Calculations on Mo at an Ta site in a-Ta4N (mean of the per-site values) with RPBE on r2SCAN geometries (remark: not checked against measurements; a learned potential made the glass; sites were chosen for an easy hop of the host's atom) yield a barrier to jump into a neighbouring Ta vacancy of 1.02 eV.
Calculations on Rh at an Ta site in a-Ta39Al14N47 (mean of the per-site values) with RPBE on r2SCAN geometries (remark: not checked against measurements; a learned potential made the glass; some hops don't start from their lowest state; sites were chosen for an easy hop of the host's atom) yield a barrier to jump into a neighbouring Ta vacancy of 1.39 eV.
Calculations on Zn on Ta's site in amorphous TaC (mean over sites) with PBEsol on r2SCAN geometries (remark: not checked against measurements; a learned potential made the glass; only 1 site gave a value; sites were chosen for an easy hop of the host's atom) yield a barrier to jump into a neighbouring Ta vacancy of 1.19 eV.
Calculations on Ag on Ta's site in amorphous Ru37Ta37N26 (mean over sites) with PBEsol on r2SCAN geometries (remark: not checked against measurements; a learned potential made the glass; only 2 sites gave a value; sites were chosen for an easy hop of the host's atom) yield a barrier to jump into a neighbouring Ta vacancy of 0.25 eV.